DFT results

Ni2SbP (space group P21/c) was studied in r2SCAN+rVV10, where its magnetization M equals 0.0 Bohr magnetons per atom.
Within r2SCAN+rVV10, LaZnSiSb (space group P4/nmm) is found to have a magnetization M of 0.0 Bohr magnetons per atom.